With rev-vdW-DF2, we obtain for neutral Mo on the Te site (MoTe) (site 2 of 4) in trigonal MoSTe [P3m1] (36-atom supercell) an avg. 1NN radial relaxation around the defect (+ outward, − inward) of -0.147 Å and a displacement d_max of the most displaced host atom of 0.156 Å. With r2SCAN meta-GGA, we obtain for the (110) surface of Mo6C5 [C2/m] (13.3 Å film) an E_vac − E_F of 3.92 eV. With PW91, we obtain for the (110) face of tetragonal ordered W0.5Mo0.5Si2 [P4/mmm] (9.0 Å slab) a density of states within about 0.2 eV of the Fermi energy of 0.424 states/eV per atom. Calculations on a 2D sheet of monoclinic Bi3SbS3Te3 [Pm] (layer count 2) with PBE+D3(BJ) (remark: doubtful) yield an E_vac − E_CBM of 4.97 eV. Calculations on Pb substituting for Mo in TiMoAl6 [C2/m] (1 in 6) with r2SCAN meta-GGA yield an a-axis length of 9.273 Å, a b lattice parameter of 3.857 Å, a cell parameter along the c axis of 7.679 Å, an average distance from the impurity site to the 12 nearest atoms of 2.941 Å and a ΔV_atom/V_atom of 2.913 %. With r2SCAN meta-GGA, we obtain for monoclinic intermetallic Nb2W3Mo2 [C2/m] a density of states within about 0.2 eV of the Fermi energy of 0.424 states/eV per atom. As measured, Al2O3 (phase not stated) has an electron affinity of 1.92 eV. With PBE0@PBE, we obtain for the (11-20) face of rhombohedral Al2O3 (aluminum oxide) [R3m] (10.6 Å slab) an E_vac − E_CBM of 2.46 eV. With SevenNet-0 (machine-learned potential), we obtain for the (001) face of monoclinic W2MoSiGe5 [C2] (13.5 Å slab) a surface energy per unit area of 0.66 J/m².